DFT results

Within r²SCAN, Mn substituting for vanadium in scheelite-type ScVO$_{4}$ (1 out of 4) is found to have a lattice parameter along the a axis of 4.838 Å, a lattice parameter c of 10.64 Å, an average distance from the dopant site to its 4 nearest neighbors of 1.701 Å and a change in average atomic volume of -0.351 %. Within HISS, the (001) surface of PtSbAs in P21/c (9.4 Å film) (remark: doubtful: it includes the strain energy of another functional's geometry) is found to have a specific surface energy of 1.0 J m-2. Within GGA-PBEsol, InAlBP$_{3}$ in Pmn2$_{1}$ is found to have a frequency of the lowest Γ-point optical mode (negative values denote imaginary frequencies) of 57.51 1/cm. Within LDA, the (10-10) surface of NiCu5 in P-3m1 (4.3 Å film) is found to have a magnetic moment of 0.0 μB/atom. Within r2SCAN+rVV10, the (11$\bar{2}$0) surface plane of Ca$_{2}$NH in R$\bar{3}$m (slab thickness = 3.5 Å) is found to have an E$_{vac}$ − E$_{VBM}$ of 2.7 eV. Within r2SCAN+D3(BJ), Nb$_{3}$CN$_{2}$ in P2$_{1}$ is found to have a formation energy per atom of -1.1 eV atom⁻¹. Within HISS, the (11$\bar{2}$0) surface plane of tin phosphide Sn$_{3}$P$_{4}$ in R$\bar{3}$m (slab thickness = 10.2 Å) (remark: doubtful) is found to have an electron affinity (EA) of 4.6 eV. I substituting for Se (site 1 of 4) in Cd$_{3}$Zn$_{5}$S$_{4}$Se$_{4}$ in P3m1 (1 out of 12) was studied in GAM, where its calculated widest DOS gap near the Fermi level E$_{F}$ equals 0.479 eV and its calculated energy of the lowest unoccupied state relative to the highest occupied state equals 0.000 eV. Neutral antisite Zn on the Ga sublattice in intermetallic IrZnGa$_{4}$ in I4/mcm (24 atoms per supercell) was studied in r²SCAN, where its electronic DOS in a window of about ±0.4 eV centered on the Fermi energy equals 0.400 states/eV per atom. Within LDA, the (100) surface plane of intermetallic ScRhCu$_{2}$ in I4/mmm (slab thickness = 5.5 Å) is found to have an electron work function of 4.0 eV. Within HSE, Pt substituting for Nb in C15 NbCo$_{2}$ in Fd$\bar{3}$m (1 out of 8) is found to have an electronic DOS in a window of about ±0.4 eV centered on the Fermi energy of 0.457 states/eV per atom, a spin polarization around the Fermi energy of 8.88 %, a total spin moment m$_{s}$ of the cell of 35.17 μB and a maximum local spin moment of 2.253 μB. The (11$\bar{2}$0) surface plane of intermetallic RuCo$_{2}$Ag in P3m1 (slab thickness = 6.6 Å) was studied in r²SCAN, where its magnetic moment equals 1.2 μB/atom. Within HSE, the hafnium nitride Hf$_{2}$N in P$\bar{3}$m1 is found to have a V/N of 16 Å³ per atom. Within r²SCAN, the (100) surface plane of barium cobalt oxide BaCoO$_{3}$ in Cmcm (slab thickness = 11.4 Å) is found to have a specific surface energy of 0.7 J m-2. Within HSE, Mg substituting for Ta in Ta2VO6 in P42/mnm (1 in 8) (remark: not the ground state; doubtful) is found to have a calculated widest DOS gap near the Fermi level E$_{F}$ of 1.294 eV. Y4N2Br5Cl in Cm was studied in r²SCAN, where its formation energy per atom equals -2.3 eV atom⁻¹.